α-cristobalite SiO2(101) with 4.9 single silanols per nm², band of the O-H stretch of OH bonded to Si and Sn (one mode per cell) at the reacting site before the step Sn-O-H* + HfCl4 → Sn-O-HfCl3* + HCl (earlier: SnCl4 binds at O-H and loses Cl as HCl, then H2O replaces the grafted group's Cl with OH, releasing HCl (three times)), 1.6 nm² cell; GGA-PBEsol (remark: such values missed their lab check in r2SCAN+rVV10); band position (harmonic approximation) 3575 1/cm
H-terminated Si(110) (apart from the reaction site), band of the bend of SiH bonded to Ge and two Si (2 modes per cell) beside the reacting site before the step Si2H6(g) → Si2H5* + H* (at two bonded surface atoms (bare Si and bare Ge)), 1.3 nm² per periodic cell; GGA-PBEsol; intensity-weighted mean harmonic frequency 583 1/cm